Computed values

According to r2SCAN, In on Si's site at the 90° Shockley partial in Si [Fd-3m] (Burgers vector 1/6⟨112⟩, line along ⟨110⟩, glide plane (111), core structure: glide set, with the single-period reconstruction, one defect per 15.4 Å of line) (remark: this method missed its lab check) has a defect–dislocation interaction energy, attraction counted as positive, Fermi energy 0.08 eV above the valence band edge of 0.72 eV and a defect–dislocation interaction energy, attraction counted as positive, Fermi energy 0.59 eV above the valence band edge of 0.72 eV. At the HSE06 on r²SCAN geometries level, C_i at the 30° Si-core Shockley partial in the basal plane of C1 Si1 [P6₃mc, #186] (4H polytype, Burgers vector 1/3⟨1-100⟩, line along ⟨11-20⟩, glide plane (0001), core structure: glide set, with its core atoms paired along the line, one defect per 12.3 Å of line) (remark: the same calculation in r2SCAN missed its lab check in Si) shows a defect–dislocation interaction energy, attraction counted as positive, Fermi energy 0.72 eV above the valence band edge of 2.35 eV and a defect–dislocation interaction energy, attraction counted as positive, Fermi energy 2.96 eV above the valence band edge of 2.37 eV. At the r²SCAN on PBEsol geometries level, Ti on Ru's site at the prismatic ⟨a⟩ edge dislocation in Ru [P63/mmc] (Burgers vector 1/3⟨11-20⟩, line along [0001], glide plane (1-100), one defect per 8.5 Å of line) (remark: this method missed its lab check in other metals) shows a dislocation binding energy E_b (E_b > 0 means attraction) of 1.15 eV. At the RPBE on PBEsol geometries level, Mo-site Zr impurity at the mixed dislocation (b = 1/2⟨111⟩, character angle 71°) in Mo [Im-3m, #229] (b = 1/2⟨111⟩, line direction ⟨111⟩, slip plane (110), defect spacing of 8.1 Å along the line) (remark: the same calculation in r2SCAN missed its lab check in other metals) shows a dislocation binding energy E_b (E_b > 0 means attraction) of 0.75 eV. According to dielectric-dependent r²SCAN hybrid on r²SCAN geometries, Mg_i at a perfect screw dislocation on the basal plane of Ga1 N1 [P6₃mc, #186] (Burgers vector 1/3⟨11-20⟩, line along ⟨11-20⟩, core structure: shuffle set, in the middle of a six-membered ring, one defect per 12.7 Å of line) (remark: the same calculation in r2SCAN missed its lab check in Si) has a segregation energy from the bulk (charge state +2) to the dislocation core (charge state 0), Fermi level at mid-gap, sign chosen so that positive means attraction of 1.76 eV. At the r2SCAN level, C on As's site at the As core of the Lomer edge dislocation in GaAs [F-43m] (Burgers vector 1/2⟨110⟩, line along ⟨110⟩, glide plane (001), core structure: 5/7 ring, one defect per 16.0 Å of line) (remark: this method missed its lab check in Si; includes the potential of a charged line, which depends on the cell; the crystal between the cell's cores is strongly sheared) shows a defect–dislocation interaction energy, attraction counted as positive, Fermi energy 0.24 eV above the valence band edge of 1.44 eV and a defect–dislocation interaction energy, attraction counted as positive, Fermi energy 0.37 eV above the valence band edge of 1.44 eV. At the RPBE on PBEsol geometries level, Ni on W's site at the 1/2⟨111⟩ 71° mixed dislocation in W [Im-3m] (Burgers vector 1/2⟨111⟩, line along ⟨111⟩, glide plane (110), one defect per 8.2 Å of line) (remark: the same calculation in r2SCAN missed its lab check) shows a dislocation binding energy E_b (E_b > 0 means attraction) of 1.46 eV. At the RPBE on PBEsol geometries level, Ni on Cu's site at the 1/2⟨110⟩ edge dislocation in Cu [Fm-3m] (Burgers vector 1/2⟨110⟩, line along ⟨112⟩, glide plane (111), one defect per 8.7 Å of line) (remark: the same calculation in r2SCAN missed its lab check) shows a dislocation binding energy E_b (E_b > 0 means attraction) of 0.02 eV. According to HSE06 on r²SCAN geometries, gallium replacing germanium at the Shockley partial of 30° character in Ge [Fd-3m, #227] (Burgers vector 1/6⟨112⟩, line along ⟨110⟩, glide plane (111), core structure: glide set, with its core atoms paired along the line, one defect per 16.1 Å of line) (remark: the same calculation in r2SCAN missed its lab check in Si; an electronic state is unsure) has a defect–dislocation binding energy for q = -1, positive for attraction of 0.19 eV. According to RPBE on PBEsol geometries, substitutional Si on the Al site at the 1/2⟨110⟩ edge dislocation in Al [Fm-3m, #225] (b = 1/2⟨110⟩, line direction ⟨112⟩, slip plane (111), defect spacing of 9.8 Å along the line) (remark: the same calculation in r2SCAN missed its lab check) has a dislocation binding energy E_b (E_b > 0 means attraction) of 0.15 eV. At the HSE06 on r²SCAN geometries level, substitutional Be on the In site at the P-core 30° Shockley partial in In1 P1 [F-43m, #216] (Burgers vector 1/6⟨112⟩, line along ⟨110⟩, glide plane (111), core structure: glide set, with its core atoms paired along the line, one defect per 16.7 Å of line) (remark: the same calculation in r2SCAN missed its lab check in Si; includes the potential of a charged line, which depends on the cell) shows a defect–dislocation binding energy for q = -1, positive for attraction of 0.30 eV. According to PBEsol, substitutional Bi on the Ir site at the 1/2⟨110⟩ edge dislocation in Ir [Fm-3m, #225] (b = 1/2⟨110⟩, line direction ⟨112⟩, slip plane (111), defect spacing of 9.4 Å along the line) (remark: the same calculation in r2SCAN missed its lab check in other metals) has a dislocation binding energy E_b (E_b > 0 means attraction) of 2.50 eV. According to r²SCAN on PBEsol geometries, S interstitial at the 1/2⟨110⟩ edge dislocation in Rh [Fm-3m, #225] (b = 1/2⟨110⟩, line direction ⟨112⟩, slip plane (111), defect spacing of 9.3 Å along the line) (remark: this method missed its lab check in other metals) has a dislocation binding energy E_b (E_b > 0 means attraction) of 2.26 eV.